First-principles data

TiMo3Se6Te2 (space group Imm2), +0.75% biaxial strain in the (010) plane; r2SCAN+D3(BJ); lattice constant a 3.417 Å; lattice constant b 26.18 Å; lattice constant c 5.962 Å; density 6.629 g/cm³; mean distance to the nearest neighbour 2.568 Å; shortest distance from Ti to its first shell of neighbours 2.543 Å
Rh₄Cr₃ (space group I4/mmm, no. 139), biaxial ε∥ = +3%, (001) plane; r2SCAN meta-GGA; lattice constant a 2.718 Å; lattice constant c 24.97 Å; density 10.22 g/cm³; mean distance to the nearest neighbour 2.538 Å; shortest distance from Rh to its first shell of neighbours 2.527 Å; longest distance from Rh to its first shell of neighbours 2.811 Å
SnIn₄Ca₅ (space group P4/mmm, no. 123); r2SCAN meta-GGA (remark: doubtful: the k-mesh, or the interpolation on it, may be too coarse); lattice constant a 3.860 Å; lattice constant c 19.00 Å
Ti₂WZr₂C₅ (space group R3m, no. 160), +1% uniaxial strain parallel to [0001]; r2SCAN meta-GGA; lattice constant a 3.169 Å; lattice constant c 39.28 Å; density 7.615 g/cm³; mean distance to the nearest neighbour 2.232 Å; shortest distance from W to its first shell of neighbours 2.201 Å; longest distance from W to its first shell of neighbours 2.204 Å
Pd₃Np (space group P6₃/mmc, no. 194); DFT (PBEsol); lattice constant a 5.749 Å; lattice constant c 9.446 Å; density 13.67 g/cm³; mean distance to the nearest neighbour 2.836 Å [measured: a = 5.767 Å (TiNi3 type)]
MgCdSTe (space group I-4m2, no. 119), pressure: 6 GPa; r2SCAN meta-GGA; lattice constant a 5.578 Å; lattice constant c 11.09 Å; density 5.705 g/cm³; mean distance to the nearest neighbour 2.610 Å; shortest distance from Cd to its first shell of neighbours 2.584 Å; longest distance from Cd to its first shell of neighbours 2.960 Å
Ga₂AgAu₂La (space group P-3m1, no. 164); DFT (PBEsol); lattice constant a 4.464 Å; lattice constant c 6.959 Å; density 10.79 g/cm³; mean distance to the nearest neighbour 2.748 Å
Al₂Cu₄NbTi (space group P4/mmm, no. 123), biaxial ε∥ = +2%, (001) plane; r2SCAN meta-GGA; lattice constant a 2.899 Å; lattice constant c 26.36 Å; density 6.726 g/cm³; mean distance to the nearest neighbour 2.581 Å; shortest distance from Ti to its first shell of neighbours 2.706 Å; longest distance from Ti to its first shell of neighbours 2.899 Å